First-principles data

When CCuNTe [R3m] is calculated with PBE+D3, the effective mass of electrons is 0.73 m_0. When C2PtRb2 [P-3m1] (in the unit cell of Cs2PtC2) is calculated with PW91, the effective mass of electrons is 0.29 m_0. We ran DFT (PBEsol) on LaN2OTa [Fmmm] (uniaxial strain ε = -1% along [010]) and found that its effective mass of electrons is 0.34 m_0. When a 2D form of copper aluminium ditelluride (+3% in-plane uniaxial strain perpendicular to the shortest lattice vector) is calculated with PW91, the effective mass of electrons is 0.20 m_0. We ran optB86b-vdW on O6SnSr2Zr [Pmna] and found that its effective mass of electrons is 0.40 m_0. When As3SbSeTe5 [Cm] is calculated with DFT (PBE), the effective mass of electrons is 0.11 m_0. When ordered Cd0.5Hg0.5Br2 [C2/m] is calculated with DFT-LDA, the effective mass of electrons is 0.23 m_0. We ran PBEsol+D3(BJ)-ATM on Al3AsP2 [P3m1] and found that its effective mass of electrons is 0.31 m_0.